Calculated properties

Crystal; Space group; Case; Theory; Remark; Harmonic vibrational wavenumber [1/cm]
α-quartz SiO2; P3221; C on Si's site next to a vacancy of O, charge +2, C1 symmetry, local vibrational mode: the highest of 2 found about its light atoms, mainly a stretch of O-C; PBEsol at r2SCAN's lattice; "its lab check passed, but had no case like this; further local modes may be missing"; 1523